[DFT-r2SCAN] underdense amorphous InGaZnO4 of density 5.53 g/cm³, O atom (bonded to 3 In and 1 Zn; 2.37 Å from the defect) at an O vacancy holding one H (charge +1; as H on metal; the missing O was bonded to 3 In and 1 Ga; nearest metals Ga at 1.9 Å, In at 2.3 Å, In at 2.4 Å, In at 2.5 Å and In at 3.0 Å) (remark: not checked against measurements; a learned potential made the glass; without the cell's charged background, about 0.2 eV higher per unit of positive charge; with the core hole its sign may differ): initial-state contribution to the O 1s binding energy shift from the average over O atoms in the defect-free film = 0.28 eV, ΔEB(O 1s, initial state) with respect to the same site in the defect-free cell = 0.51 eV